DFT results

| compound | symmetry | system | functional | remark | E<sub>vac</sub> − E<sub>F</sub> [eV] |
|---|---|---|---|---|---|
| Al<sub>2</sub>Ta<sub>4</sub>CN (11-20) surface | P-3m1, no. 164 | 7.5 Å film | DFT (PBEsol) | - | 3.84 |
| Ga<sub>2</sub>Pd<sub>4</sub>LaCa (11-20) surface | P-6m2, no. 187 | 10.9 Å film | DFT (PBEsol) | - | 3.66 |
| Zn<sub>6</sub>La<sub>2</sub>Ge<sub>3</sub> (10-10) surface | P-62m, no. 189 | 6.6 Å film | DFT-LDA | - | 3.43 |
| PtAu5 | Cmmm | (010) surface, 17.9 Å film | hybrid DFT (HSE06) | doubtful: the k-mesh, or the interpolation on it, may be too coarse | 5.03 |